Computed values

r2SCAN ΔSCF gives Zr replacing Al complexed with Ca replacing Al (ZrAl–CaAl) in wurtzite aluminum nitride (charge 0, atom: N with 2 Al at 1.85 Å, 1 Zr at 2.00 Å and 1 Ca at 2.23 Å, 2.0 Å from the defect) (remark: such values missed their lab check) a N 1s binding energy shift with respect to the pristine bulk of -0.53 eV, an initial-state term of ΔE_B(N 1s) (defective minus perfect crystal) of -0.21 eV and a final-state contribution to the N 1s core-level shift relative to the perfect crystal of -0.32 eV.